Calculated properties

[PBEsol on r2SCAN geometries] TiN(001)–amorphous ZrO2–TiN(001) junction with O added at an areal density of 5.2 nm⁻², O vacancy (1.9 Å into the amorphous ZrO2 from the electrode's outer plane; nearest its centre are Ti at 2.2 Å, O at 2.4 Å and Zr at 2.4 Å) in a stack (remark: atoms' shifts narrowly missed their lab check; one small model of the interface; a lower structure may be missing): defect-induced initial-state Ti 2p binding-energy shift for one atom 3.4 Å from the defect center (lower-valued of 2 site types at that distance) = 0.07 eV, initial-state contribution to the defect-induced Ti 2p binding-energy shift ΔEB of an individual atom 3.4 Å from the defect center (algebraically higher of 2 distinct shifts at that distance) = 0.13 eV, mean defect-induced chemical shift of the titanium 2p binding energy (initial state, 2 atoms at 3.6 Å from the defect centre) = 0.12 eV
[RPBE//r2SCAN+rVV10] InF3(01-12) slab, ligand transfer F* + TiCl4 → Cl* + TiFCl3, which hands Cl to a top In atom (originally bonded to 6 F; already with 2 Cl in place of as many F), 1.17 nm² cell (remark: not checked against measurements; the ligand ends on another atom): energy of the separated products relative to the separated reactants = -0.08 eV
[DFT (LDA)] non-polar orthorhombic Hf0.75Zr0.25O2 (space group Pbcn) doped with 3.12 cat.% Ge, stress-free, one quasi-random Hf23Zr8GeO64 cell (remark: not checked against measurements): shortest edge length of the pseudo-cubic unit cell = 4.906 angstrom, bpc (apc ≤ bpc ≤ cpc) = 5.121 angstrom, max(apc, bpc, cpc) = 5.587 angstrom
[rev-vdW-DF2] 2-atom ruthenium cluster on the (111) surface of silicon, each top Si atom capped by one H, lowest form found, including any reaction with the surface (remark: the same calculation in r2SCAN+rVV10 missed its lab check; an atom lies within the surface; the lowest form lies wholly beneath the top layer; it reacts with the surface, and a lower structure may well be missing): cluster binding energy per atom vs. separated adatoms on the surface (positive = bound) = 0.42 eV, formation energy per metal atom (reference: bulk metal) = 1.60 eV
[r2SCAN+rVV10] N2O adsorbed on the hydroxylated (110) surface of rutile SnO2 carrying 4.7 terminal and 4.7 bridging OH per nm², coverage 0.78 per nm², intact: surface deformation energy = 0.02 eV, distortion energy of the adsorbate, E_dist,ads = 0.00 eV, interaction energy of the deformed adsorbate and surface = -0.31 eV, adsorption energy contribution from nonlocal vdW correlation = -0.15 eV, adsorption-induced change in zero-point energy = 0.02 eV, largest harmonic wavenumber of the adsorbed species = 2344 1/cm
[r2SCAN on r2SCAN+rVV10 geometries] hydroxylated m-ZrO2(-111) at a bridging OH coverage of 4.5 nm⁻², C atom (bonded to 2 H, C and Si) of intact adsorbed Si(nPr)(OMe)3, coverage 0.75 per nm² (remark: a bond of the surface opens): ground-state QTAIM charge of C = -0.64 e, Bader charge on C in the core-hole state, including the charge of the hole = -1.33 e, adsorbate Bader electron gain in the core-hole state (overstates charge transfer) = 0.14
[r2SCAN ΔSCF on HSE06 geometries] bilayer of a-HfO2 on top of a-InGaZn4O7, Hf atom (bonded to 6 O at 1.91 to 2.41 Å; 4.2 Å from the defect's centre; 4.1 Å into the amorphous HfO2 from the interface) at an O vacancy with added H (charge +3; 5.1 Å into the amorphous HfO2 from the interface) in a stack (remark: atoms' shifts narrowly missed their lab check; one small model of the interface; includes a wider rearrangement of the stack; atoms move off their sites; the passivant doesn't stay bonded at the defect; the defect has rebonded away from its first site; the frozen core made Hf's shifts 21% too large in test molecules): EB − ⟨EB⟩ for Hf 4f (average taken inside the amorphous HfO2 without the defect) = 0.38 eV
[DFT-PBEsol] copper (space group Fm-3m, cubic), Ge impurity on the (111) surface, unreconstructed, with the A step (close-packed, with a square microfacet), on the vicinal (557) surface with terraces 12.4 Å wide, one Ge per 7.6 Å of step (remark: the same calculation in r2SCAN+rVV10 missed its lab check; sensitive to the k-mesh): energetic preference for the best step site over the best terrace site (positive for accumulation at steps) = 0.13 eV, ΔE_step per unit step length (Ge, terrace → step) = -17 meV/Å, log10 of the step-to-terrace site occupancy ratio (most stable site of each, dilute Boltzmann estimate at 25 °C) = 2.2, log10 of the step-to-terrace site occupancy ratio (most stable site of each, dilute Boltzmann estimate at 200 °C) = 1.4, log10 of the step-to-terrace site occupancy ratio (most stable site of each, dilute Boltzmann estimate at 400 °C) = 1.0
[DFT-r2SCAN] amorphous indium gallium zinc oxide with an atomic ratio of In:Ga:Zn = 2:3:1, O atom (bonded to 1 In and 2 Ga; 2.70 Å from the defect) at an O vacancy with one H 2.0 Å away (charge -1; as H on metal; the missing O was bonded to 1 In and 2 Ga; the metals nearest to the vacant site are In at 1.5 Å, Ga at 2.0 Å, Ga at 2.6 Å, Zn at 3.3 Å and Ga at 3.4 Å) (remark: such values missed their lab check; a learned potential made the glass; it may ionize in a larger cell; metals trap two of the electrons, and in HSE06 such forms are almost never as stable as charge +1; the sign means little, as η is near 1): ¹⁷O quadrupolar coupling constant C_Q = 3.13 MHz, EFG tensor asymmetry = 0.94
[HSE06 ΔSCF on r2SCAN+rVV10 geometries] amorphous HfO2 with 6.7 F per nm², Cl atom (bonded to 2 Hf of the surface) of reacted Si2Cl6 (split into Cl5FSi2 (with F from the slab, on Hf) and Cl (on Hf)), coverage 0.84 per nm² (remark: its lab check passed, but had no case like this; one small patch, and a learned potential made the glass; the surface is metastable, as it has a lower form; other products may be lower): binding energy Eb of the chlorine 2p3/2 level with respect to the vacuum level of the surface without adsorbates (calibrated to one measured line) = 204.61 eV
[DFT-r2SCAN] α-Al2O3 (space group R-3c), C on Al's site next to La on Al's site, charge 0, C1 symmetry, local vibrational mode: the 2nd highest of 3 (remark: its lab check passed, but had no case like this): ¹²C→¹³C isotope shift of the harmonic frequency for the defect's C atom = -21.6 1/cm
[DFT-PBEsol] wurtzite ZnO with Ga on 8.33% of the cation sites and compensating vacancies on 4.17% of the cation sites, stress-free, one quasi-random Zn42Ga4O48 cell, uniform polarization reversal through the layered hexagonal structure: half the switched polarization along c = 84.5 μC/cm2
[LAK on r2SCAN geometries] amorphous gallium-zinc oxide (2:1 Ga:Zn), Ga atom (with a share of the trapped electrons; neighbours O at 1.86, 1.86 and 1.97 Å; nearest metal Ga at 2.57 Å; 1.44 Å from the defect) at an O vacancy (charge 0; the missing O was bonded to 2 Ga and 1 Zn; nearest metals Ga at 1.4 Å, Zn at 1.7 Å, Ga at 1.8 Å, Zn at 3.3 Å and Ga at 3.5 Å) (remark: such values missed their lab check; a learned potential made the glass; the sign means little, as η is near 1): ⁷¹Ga NMR quadrupolar coupling parameter C_Q = -20.8 MHz, EFG tensor asymmetry = 0.98
[rev-vdW-DF2] single gallium atom substituted into the ruthenium lattice 4.4 Å beneath the (10-11) face: Ga height above the topmost atoms of the clean surface = -4.36 angstrom, distance of Ga from the ideal lattice position = 0.01 angstrom, distance from the gallium atom to its nearest ruthenium neighbor = 2.67 angstrom, atoms-in-molecules (AIM) charge of gallium = 0.42 e, Δr_max (host atoms) = 0.06 angstrom
[harmonic transition-state theory on optB88-vdW//rev-vdW-DF2] reaction ScCp3* → Sc(cyclo[CCHCHCHCH])Cp2* + H* on Al/Sc-terminated Al3Sc(111) precovered with 2.5 CH3CH(CH2)CH3 per nm², 2.03 nm² cell (remark: the same calculation in rev-vdW-DF2 missed its lab check on clean surfaces' barriers; any barrier to entering the layer is left out; may be too fast, as any rise to the separated fragments isn't counted): log10 of the reactive sticking probability at 300 °C, assuming no blocking by the layer = 0.0
[r2SCAN+rVV10//rev-vdW-DF2] dissociation of adsorbed CF3C(O)O into adsorbed CF3CO and O on Ir(100) (remark: not checked against measurements): energy of reaction with all species adsorbed separately = -0.27 eV